r2SCAN+D3(BJ)-ATM run on Cs4Cu3Ag (space group No. 25), biaxially strained by +2% in the (001) plane finished: volume per atom = 39.0 Å³/atom
HISS+SOC run on Sc2Ir3Zn (space group No. 164) finished: volume per atom = 15.3 Å³/atom